HSE06 hybrid DFT gives monoclinic Mg$_{2}$Zn$_{2}$S$_{3}$Se in Pm a lattice parameter a of 6.467 angstrom, a lattice parameter b of 3.977 angstrom and a lattice constant c of 6.889 angstrom. HISS gives a (100)-oriented orthorhombic Rb$_{2}$AgVSe$_{4}$ surface in Fddd (5.9 Å thick layer) a net magnetic moment μ of 0.1 μ_B/atom. MACE-MPA-0 (machine-learned potential) predicts that Nb2IrPdSi2 in Pmc21 has a lowest q = 0 optical phonon frequency ν$_{opt}$ (minus sign if imaginary) of 87.64 cm^-1. PET-OMAD-S (machine-learned potential) predicts that a $\mathrm{V_{Cu}}^{0}$ center (6-fold site) in trigonal Sc$_{3}$Cu$_{4}$Sn$_{2}$ in P31m (relative to the pure elements, supercell of 27 atoms) has an E$_{form}$ of 1.4 eV. GGA-PBEsol gives orthorhombic CaAu$_{2}$SiS$_{4}$ in I222 a calculated band-gap energy of 0.9 eV. HSE06 hybrid DFT gives the (110) surface of La2IrPd in Fm-3m (5.0 Å film) (remark: doubtful: it includes the strain energy of another functional's geometry) a specific surface energy of 0.7 J/m^2. BEEF-vdW predicts that Sr2Zn4GeSi3 in P-4m2 has a D(E) averaged from about 0.4 eV below to about 0.4 eV above E$_{F}$ of 0.221 states/eV per atom. r2SCAN meta-GGA gives S substituting for Se (next to 3 Cd and 3 Pb) in Pb4CdSe2Te3 in Cm (1 in 6) a ΔE$_{sub}$ of 0.1 eV. GGA-PBEsol gives a $\mathrm{V_{In}}^{0}$ center in hexagonal Ni$_{6}$In$_{2}$BiSb in P-6m2 (supercell of 30 atoms) a D(E) averaged from about 0.4 eV below to about 0.4 eV above E$_{F}$ of 0.730 states/eV per atom. HSE06 hybrid DFT predicts that VNi3 in P63/mmc has a calculated band-gap energy of 0.0 eV. r2SCAN meta-GGA gives a (010)-oriented orthorhombic Ag$_{7}$Zn$_{2}$Ga$_{2}$ surface in Imm2 (17.6 Å thick layer) a D(E) averaged from about 0.2 eV below to about 0.2 eV above E$_{F}$ of 0.279 states/eV per atom. HISS predicts that a (100)-oriented triclinic CuClI surface in P-1 (16.2 Å thick layer) has a calculated band-gap energy of 0.0 eV. r2SCAN meta-GGA gives monoclinic Ca$_{3}$YNi$_{8}$ in Cm a D(E) averaged from about 0.4 eV below to about 0.4 eV above E$_{F}$ of 0.802 states/eV per atom. PET-OMAD-S (machine-learned potential) gives tetragonal NbZnGa in P4/nmm a Hill shear modulus of 39.00 GPa, a Hill-averaged Young's modulus of 106.7 GPa, a stiffness matrix element C11 of 221.6 GPa, a stiffness matrix element C12 of 123.3 GPa, a stiffness matrix element C13 of 69.31 GPa and a stiffness matrix element C33 of 249.0 GPa. GGA-PBEsol gives a (110)-oriented tetragonal SrCa$_{4}$Mg surface in P4/mmm (8.5 Å thick layer) a D(E) averaged from about 0.2 eV below to about 0.2 eV above E$_{F}$ of 1.260 states/eV per atom. HSE06 hybrid DFT gives a $\mathrm{V_{O}}^{0}$ center (next to 3 Ga and 2 Mg) in monoclinic MgGaAlO$_{4}$ in C2/m (supercell of 42 atoms) a calculated maximum gap around the Fermi energy of 4.237 eV and a calculated highest occupied to lowest unoccupied eigenvalue gap of 4.237 eV. rVV10 gives a $\mathrm{Sb_{Sn}}$ center (site 2 of 2) in triclinic Ti$_{2}$Sn$_{3}$Se$_{10}$ in P-1 (1 in every 6 substituted) a ΔE$_{sub}$ of 0.2 eV. r2SCAN meta-GGA gives a (11-20)-oriented hexagonal MgMoN$_{2}$ surface in P6$_{3}$/mmc (5.8 Å thick layer) an electron affinity (EA) of 3.3 eV. HSE06 hybrid DFT predicts that the (110) surface of CsBiN in C2/m (9.2 Å film) (remark: doubtful: it includes the strain energy of another functional's geometry) has a specific surface energy of 0.2 J/m^2. GGA-PBEsol predicts that a $\mathrm{Mn_{Co}}$ center (site 1 of 2) in hexagonal Ru$_{7}$Co$_{3}$ in P-6m2 (Mn doping level: 16.7%) has a lattice parameter a of 2.652 angstrom, a lattice constant c of 20.57 angstrom, a doped-site bond distance d$_{avg}$, averaged over the 12 nearest neighbours of 2.585 angstrom and a relative change in volume per atom of -0.015 %. DFT-LDA gives a (001)-oriented tetragonal CrAl$_{4}$ surface in I4/m (10.3 Å thick layer) (remark: doubtful: it includes the strain energy of another functional's geometry) a specific surface energy of 1.9 J/m^2. GGA-PBEsol gives a $\mathrm{N_{O}}$ center in tetragonal ScGeO in P4/nmm (1 in every 8 substituted) (remark: doubtful) a D(E) averaged from about 0.4 eV below to about 0.4 eV above E$_{F}$ of 0.197 states/eV per atom. HSE06 hybrid DFT predicts that the (001) surface of Nb4O5 in P42/nmc (7.2 Å film) (remark: doubtful: it includes the strain energy of another functional's geometry) has a specific surface energy of 2.1 J/m^2. GGA-PBEsol predicts that the (001) surface of Ba4In2O in I41/amd (7.6 Å film) has a D(E) averaged from about 0.2 eV below to about 0.2 eV above E$_{F}$ of 0.931 states/eV per atom. HSE06 hybrid DFT predicts that Ge substituting for Zn (6-fold site) in Zn2TiO4 in P4322 (1 in 8) has a calculated maximum gap around the Fermi energy of 1.694 eV and a calculated highest occupied to lowest unoccupied eigenvalue gap of 1.502 eV. When undoped Zn2TiO4 (cubic inverse spinel, Fd-3m) is measured, the optical gap is 3.56 eV (direct Tauc plot, phase assigned within multiphase powder, diffuse reflectance Tauc plot). GGA-PBEsol predicts that orthorhombic TaIrCu$_{2}$Ni$_{2}$ in Imm2 has an atomic volume of 12 Å3/atom. HSE06 hybrid DFT gives orthorhombic TaMoRuCo$_{5}$ in Amm2 a formation energy from the elements of 0.3 eV per atom. HSE06 hybrid DFT predicts that a $\mathrm{As_{Al}}^{0}$ center (site 1 of 4) in orthorhombic ordered Ga$_{0.125}$Al$_{0.875}$As in Amm2 (supercell of 64 atoms) (remark: doubtful) has a calculated maximum gap around the Fermi energy of 0.937 eV. r2SCAN meta-GGA predicts that Ca2IrRhZn4 in Amm2 has an atomic volume of 19 Å3/atom. PET-MAD-S 1.6+D3(BJ) (machine-learned potential) gives Mg2ZnS2Te in Cmc21 a Hill shear modulus of 20.57 GPa, a Hill-averaged Young's modulus of 54.99 GPa, a Poisson's ratio (Voigt–Reuss–Hill average) of 0.337, a longitudinal sound velocity v$_{l}$ (polycrystalline) of 4.895 km/s, a S-wave velocity of the polycrystalline material of 2.428 km/s and an elastic-constant Debye temperature T$_{D}$ of 280.3 K. r2SCAN meta-GGA predicts that a (110)-oriented tetragonal CrRu$_{5}$Al$_{4}$ surface in P4/mmm (6.3 Å thick layer) (remark: doubtful) has a net magnetic moment μ of 0.1 μ_B/atom. WC gives Y substituting for Lu in Sr2LuBiO6 in P21/c (1 in 4) (remark: doubtful: it includes the strain energy of another functional's geometry) a ΔE$_{sub}$ of -0.1 eV.